[HSE06 hybrid DFT] InGaZnO4 (indium gallium zinc oxide) [P2/m], complex of substitutional tungsten on the indium site and a vacant zinc site (W_In–Va_Zn), Ga and Zn ordered in rows, charge +2, spin 1/2, on the In site with 6 O at a mean 2.19 Å, about C1 symmetry, nucleus: Zn with 4 O at 1.97 to 2.00 Å, 2.0 Å from the atom with the most spin (remark: not fully relaxed; the isotropic part lacks core polarization): ⁶⁷Zn Fermi contact parameter a = -15.8 MHz, ⁶⁷Zn anisotropic hyperfine constant b (A∥ = a + 2b) = -0.94 MHz
[r²SCAN ΔSCF on r²SCAN+rVV10 geometries] clean NiAl(110), surface Ni atom (bonded to 6 Al and 3 Ni, and to C of the adsorbate; level with the adsorbate-free surface's top heavy atom) beside intact adsorbed acetone, adsorbate coverage of 1.08 per nm² (remark: its lab check passed, but had no case like this): Ni 2p3/2 binding energy (referenced to the Fermi level, calibrated to one measured line) = 852.91 eV, Ni 2p3/2 CLS relative to the substrate component = 0.04 eV, initial-state term of ΔEB(Ni 2p3/2) relative to the substrate line = 0.00 eV, final-state contribution to the Ni 2p3/2 core-level shift relative to the substrate peak = 0.04 eV